Computed values

TaPt2S2Se4 in P3m1 | rev-vdW-DF2 | formation energy: -0.55 eV/atom